| compound | space group | case | experimental value | theory | result |
|---|---|---|---|---|---|
| cubic gold tantalum telluride Au3TaTe4 | P-43m, #215 | - | - | hybrid DFT (HSE06) | calculated smallest valence-to-conduction band separation at the same k-point 1.95 eV |
| cubic perovskite lead metagermanate | - | - | - | DFT (r2SCAN) | DOS effective mass of electrons mde 0.18 m0; smallest principal value of the conduction-band effective mass tensor 0.18 m0; effective electron mass mn* in the direction of largest mass 0.18 m0; CB to CB+1 separation ΔE at the CBM k-point 5.00 eV; DOS effective mass md* for holes 2.23 m0; smallest principal effective mass of holes 0.62 m0 |
| rhombohedral potassium beryllium phosphide K4BeP2 | R-3m, #166 | - | - | time-dependent r²SCAN | energy loss at the strongest EEL peak by time-dependent density functional theory 10.3 eV |
| hexagonal NiHfSiH | P-6m2, #187 | - | - | DFT-PBEsol | volumetric mass density 9.71 g/cm3; density of states at the Fermi level 0.40 per eV per atom |
| orthorhombic ZnBaAsP | Imm2, #44 | - | - | r²SCAN+rVV10 | net spin moment 0.00 μ_B/atom |
| hexagonal intermetallic KBaAu4 | P6/mmm, #191 | - | - | DFT (r2SCAN) | r2SCAN resistivity of a square wire of width 8 nm at 300 K 31.8 μΩ-cm |
| TlScTe2 | R-3m | - | - | hybrid DFT (HSE06) | calculated electronic band gap 0.53 eV |
| tetragonal thallium nickel sulfide TlNi2S2 | I4/mmm, #139 | - | - | DFT (r2SCAN) | minimum ħω_p over polarizations 0.57 eV; total solar absorptance of a smooth, flat surface 56 %; T_vis (daylight, 200 nm thick film) 0.0 % |
| trigonal TlGe3TeBr5 | P3m1, #156 | - | - | HSE06 with spin-orbit coupling | single-axis share of the spin texture at the conduction band minimum in HSE06 50 %; CB-edge spin splitting Δc from HSE06 0.000 meV; HSE06+SOC band gap 0.46 eV; HSE06 spin splitting at the valence band maximum 201 meV; HSE06 conduction-band-edge Rashba constant 0.12 eV Å; HSE06-calculated overall uniaxial share of spin polarisation at the conduction band edge 50 % |
| marcasite-type osmium diantimonide | - | - | - | r²SCAN+rVV10 | me* 0.66 m0 |
| tetragonal intermetallic KPt4Ga4 | I422, #97 | - | - | DFT (r2SCAN) | heat of formation -0.57 eV atom⁻¹ |
| ZnSnGeO5 | C2/c | - | - | hybrid DFT (HSE06) | cell volume per atom 13.0 Å³/atom |
| tetragonal PdAc2Sb2Te2 | P4mm, #99 | - | - | r²SCAN+rVV10 | cell volume per atom 30.6 Å³/atom |
| tetragonal intermetallic Li2PdAg | I4/mmm, #139 | - | - | DFT-PBE | cell volume per atom 14.7 Å³/atom |
| trigonal AlLuCO | P3m1, #156 | - | - | DFT (r2SCAN) | directionally averaged lattice thermal conductivity κl at 300 K for a monoisotopic composition (Peierls–Boltzmann equation, r2SCAN) 20.13 W m-1 K-1; Γ_4ph/Γ_total of heat-carrying phonons at 300 K (r2SCAN, BTE) 4 % |
| tetragonal beryllium indium nitride BeInN | P4/nmm, #129 | - | - | the learned potential PET-MAD, at its own relaxed structure and not DFT's | MLIP-relaxed volume 14.38 Å³/atom; formation energy ΔEf with structures relaxed and evaluated by a machine-learned interatomic potential -0.506 eV atom⁻¹; energy relative to competing phases from a machine-learning potential at its own optimized geometries 191 meV atom⁻¹ |
| GeS | Cmcm | - | GeS (Pnma): formation enthalpy -69 kJ/mol (298 K) | r²SCAN+rVV10 | heat of formation -0.21 eV atom⁻¹ |
| tetragonal hafnium telluride Hf3Te2 | I4/mmm, #139 | wavelength: 633, thickness: 10 | - | r²SCAN+D4, for the best-conducting or the mean polarisation | Epl of the lowest plasmon mode (best-conducting or average polarization) 18.22 eV |
| tetragonal protactinium arsenide PaAs2 | P4/nmm, #129 | - | - | DFT (r2SCAN) | heat of formation -1.06 eV atom⁻¹ |
| monoclinic sodium lead magnesium oxide Na2PbMgO4 | P2/m, #10 | - | - | DFT-PBEsol | electron Fröhlich coupling constant α 1.32; large-polaron binding energy Ep (electrons) 80.1 meV; high-frequency dielectric constant ε∞ used in the polaron model 4.08; ε_static (polaron model input) 11.5; mean longitudinal optical phonon energy ħω_LO 60 meV |
| hexagonal barium nickel silicide Ba2NiSi3 | P-62m, #189 | - | - | DFT (r2SCAN) | minimum over directions of the r2SCAN phonon-limited resistivity ρ at 300 K 20.90 μΩ-cm |
| rhombohedral rubidium protactinium tantalum oxide Rb7PaTa6O21 | R3, #146 | - | - | hybrid DFT (HSE06) | calculated electronic band gap 4.13 eV |
| Zn4Al4Mo3O16 | P63mc | - | - | r²SCAN with independent particles and HSE06's gap | ε∞ (IPA) 4.97; Abbe number 13.0; spread in the absorption edge across light polarizations 0.05 eV; theoretical maximum solar cell efficiency for a film 500 nm thick 3.2 % |
| monoclinic CdBiO2Cl | P2_1/m, #11 | - | - | hybrid DFT (HSE06) | calculated smallest valence-to-conduction band separation at the same k-point 4.27 eV |